Calculated properties

According to r²SCAN+rVV10, C3H4KN3OS3 (space group P-1) has a density of states effective mass for electrons of 4.0 mₑ, a conduction band effective density of states N_c at 300 K of 2e+20 cm^-3, a gap to the next-higher conduction band of 0.17 eV, an effective mass of holes of 6.2 mₑ, a hole DOS effective mass of 4.9 mₑ and an effective density of states in the valence band at 300 K of 2.7e+20 cm^-3.
According to r²SCAN+rVV10, KAg2Zn2Cl7 (space group R32) has a density of states effective mass for electrons of 0.49 mₑ, a conduction band effective density of states N_c at 300 K of 8.7e+18 cm^-3, a gap to the next-higher conduction band of 0.84 eV, an effective mass of holes of 2.3 mₑ, a hole DOS effective mass of 6.6 mₑ and an effective density of states in the valence band at 300 K of 4.3e+20 cm^-3.
According to r2SCAN meta-GGA, Lu4Zr3O12 (space group P-1) has a density of states effective mass for electrons of 8.7 mₑ, a conduction band effective density of states N_c at 300 K of 6.5e+20 cm^-3, a gap to the next-higher conduction band of 0.05 eV, an effective mass of holes of 12 mₑ, a hole DOS effective mass of 11 mₑ and an effective density of states in the valence band at 300 K of 9.2e+20 cm^-3.
At the r2SCAN meta-GGA level, Mg5PaN5 (space group C2/m) shows a density of states effective mass for electrons of 0.25 mₑ, a conduction band effective density of states N_c at 300 K of 3.1e+18 cm^-3, a gap to the next-higher conduction band of 2.60 eV, an effective mass of holes of 0.87 mₑ, a hole DOS effective mass of 4.1 mₑ and an effective density of states in the valence band at 300 K of 2.1e+20 cm^-3.
According to r2SCAN meta-GGA, KAu2F7 (space group C2/c) has a density of states effective mass for electrons of 12 mₑ, a conduction band effective density of states N_c at 300 K of 1e+21 cm^-3, a gap to the next-higher conduction band of 0.01 eV, an effective mass of holes of 9.6 mₑ, a hole DOS effective mass of 12 mₑ and an effective density of states in the valence band at 300 K of 1e+21 cm^-3.
At the r²SCAN+U level, ZnMo2O4 (space group P1) shows a density of states effective mass for electrons of 0.48 mₑ, a conduction band effective density of states N_c at 300 K of 8.3e+18 cm^-3, a splitting between the lowest CB and the next like-spin CB of 0.45 eV, an effective mass of holes of 8.4 mₑ, a hole DOS effective mass of 4.6 mₑ and an effective density of states in the valence band at 300 K of 2.4e+20 cm^-3.
According to r²SCAN+rVV10, Cs2LiBi (space group Cmcm) has a density of states effective mass for electrons of 0.19 mₑ, a conduction band effective density of states N_c at 300 K of 2.1e+18 cm^-3, a gap to the next-higher conduction band of 0.47 eV, an effective mass of holes of 3.7 mₑ, a hole DOS effective mass of 11 mₑ and an effective density of states in the valence band at 300 K of 8.8e+20 cm^-3.
At the r²SCAN+rVV10 level, C13H15F5OZn (space group P-1) shows a density of states effective mass for electrons of 6.3 mₑ, a conduction band effective density of states N_c at 300 K of 3.9e+20 cm^-3, a gap to the next-higher conduction band of 0.08 eV, a hole DOS effective mass of 17 mₑ, an effective density of states in the valence band at 300 K of 1.8e+21 cm^-3 and an energy offset between the first and second valence bands of 0.04 eV.
At the r²SCAN+rVV10 level, C10H10ClN3O2S (space group Cc) shows a density of states effective mass for electrons of 8.7 mₑ, a conduction band effective density of states N_c at 300 K of 6.4e+20 cm^-3, a gap to the next-higher conduction band of 0.00 eV, an effective mass of holes of 6.1 mₑ, a hole DOS effective mass of 5.0 mₑ and an effective density of states in the valence band at 300 K of 2.8e+20 cm^-3.
According to r2SCAN meta-GGA, K2AgNbO4 (space group I-4) has a density of states effective mass for electrons of 0.81 mₑ, a conduction band effective density of states N_c at 300 K of 1.8e+19 cm^-3, a gap to the next-higher conduction band of 1.84 eV, an effective mass of holes of 3.6 mₑ, a hole DOS effective mass of 4.5 mₑ and an effective density of states in the valence band at 300 K of 2.4e+20 cm^-3.
At the r²SCAN+rVV10 level, Rb2ErInI6 (space group R-3) shows a density of states effective mass for electrons of 1.6 mₑ, a conduction band effective density of states N_c at 300 K of 5.3e+19 cm^-3, a gap to the next-higher conduction band of 0.29 eV, an effective mass of holes of 1.3 mₑ, a hole DOS effective mass of 2.7 mₑ and an effective density of states in the valence band at 300 K of 1.1e+20 cm^-3.
According to r²SCAN+U, MnGaTeO6 (space group C2/c) has a density of states effective mass for electrons of 1.6 mₑ, a conduction band effective density of states N_c at 300 K of 5e+19 cm^-3, a splitting between the lowest CB and the next like-spin CB of 0.52 eV, an energy of the opposite-spin conduction band minimum above the CBM of 1.91 eV, an effective mass of holes of 1.7 mₑ and a hole DOS effective mass of 1.4 mₑ.
At the r²SCAN+U level, Ba4MnTaO8 (space group Cmmm) shows a density of states effective mass for electrons of 2.2 mₑ, a conduction band effective density of states N_c at 300 K of 8.4e+19 cm^-3, a splitting between the lowest CB and the next like-spin CB of 1.39 eV, an effective mass of holes of 0.76 mₑ, a hole DOS effective mass of 2.1 mₑ and an effective density of states in the valence band at 300 K of 7.8e+19 cm^-3.
According to r2SCAN meta-GGA, PbCd(SeO4)2 (space group R-3) has a density of states effective mass for electrons of 0.65 mₑ, a conduction band effective density of states N_c at 300 K of 1.3e+19 cm^-3, a gap to the next-higher conduction band of 1.28 eV, an effective mass of holes of 5.6 mₑ, a hole DOS effective mass of 11 mₑ and an effective density of states in the valence band at 300 K of 9.4e+20 cm^-3.
According to r2SCAN meta-GGA, CmS2 (space group P21/c) has a density of states effective mass for electrons of 0.48 mₑ, a conduction band effective density of states N_c at 300 K of 8.3e+18 cm^-3, a splitting between the lowest CB and the next like-spin CB of 0.80 eV, an effective mass of holes of 0.46 mₑ, a hole DOS effective mass of 1.6 mₑ and an effective density of states in the valence band at 300 K of 5.3e+19 cm^-3.
According to r2SCAN meta-GGA, α-GaPO4 (space group P3_121) has a density of states effective mass for electrons of 0.50 mₑ, a conduction band effective density of states N_c at 300 K of 8.9e+18 cm^-3, a gap to the next-higher conduction band of 1.20 eV, an effective mass of holes of 14 mₑ, a hole DOS effective mass of 26 mₑ and an effective density of states in the valence band at 300 K of 3.3e+21 cm^-3.